DFT results

| compound | space group | functional | average volume per atom [Å^3/atom] |
|---|---|---|---|
| Sb8O8BrCl3F4 | P1 | r²SCAN+rVV10 | 19 |
| barium strontium hydride (BaSr2H6) | P-3m1 | HSE06+D3 | 17 |